Compound; Symmetry; System; Functional; Result
CdZn3SO3; Pm; Sb_Cd, under +1.5% of biaxial strain in the (001) plane (on the ordered crystal's own axes), 1 in 4; PBEsol; "calculated largest E_g near the Fermi energy 0.935 eV; calculated HOMO-LUMO energy gap ΔE_HL 0.000 eV"
Hf2SnO6; -; two-dimensional (2D) nanosheet; PBEsol; "⟨d_NN⟩ 2.079 Å; thickness d from the bottommost to the topmost atom 1.965 Å; a-axis lattice constant 3.203 Å; lattice constant b 16.73 Å; average distance from O to its 3 nearest neighbors 2.093 Å"
K4Se3S3; P1; -; PBEsol; atomic volume 28.2 Å3/atom
MgZnO2; P4/mmm; (110) facet, 10.7 Å film; PBE; "⟨d_NN⟩ 2.136 Å; z_max − z_min of the slab's atomic positions 8.727 Å; min. internuclear distance 2.106 Å"
Sc4AlN5; Immm; (010) facet, 6.7 Å film; r2SCAN; calculated electronic band gap 0.86 eV
Ti2MoSi6; C222; (001) facet, 12.9 Å film; r2SCAN; N(E) within ~0.2 eV of E_F 0.577 states/eV per atom
Sc6Ga2BAl3N12; P31m; -; PBEsol; atomic volume 12.0 Å3/atom
β-AlGaO3; -; -; PBE; "average distance from Ga to its 4 nearest neighbors 1.990 Å; average distance from Al to its 4 nearest neighbors 1.787 Å"